OH-covered m-HfO₂(001) with 7.6 nm⁻² bridge-bonded OH, etch step *Hf + *OH + HF(g) + NH3(g) → *Hf-F + H2O(g) + NH3(g) (HF turning OH into H2O, with NH3 as the proton's relay), 1.06 nm^2 surface supercell; r2SCAN+rVV10; bond distance of the new Hf–F bond in the final state 1.95 Å